{"compound": "m-hafnia", "system": "Si_Hf–W_Hf complex, energetically preferred configuration in each charge state", "method": "r2SCAN", "remark": "the supercell may bias an open shell's anisotropy; not checked against measurements", "dΔE_f/dε for (001) in-plane biaxial strain (positive in tension), q = +1, εF = 0 at the VBM [meV/%]": 161, "slope of defect formation energy vs. tensile strain, uniaxial stress along [100], charge +1, Fermi level at the valence band edge [meV/%]": 18}